compound & system & functional & remark & absorption energy (B taken from gaseous BH3 minus 3/2 H2, negative if exothermic) [eV] & energy relative to B on the surface [eV] \\
\hline
subsurface interstitial B under the Cu(100) surface & 1.7 B atoms/nm², most stable site 2.15 to 4.3 Å deep & rev-vdW-DF2 & this method missed its lab check on pure metals & 0.50 & 0.60 \\